compound  space group  method  theoretical energy gap [eV]
ScAlN2  Pna21  HSE06  4.2
Cu$_{2}$MgGeSe$_{4}$  I-42m  an optimally tuned hybrid with spin-orbit coupling  1.3
ordered ZnTe$_{0.8}$S$_{0.2}$  Imm2  r2SCANh  2.0
CsAuGeSe3  C2/m  HSE06  1.8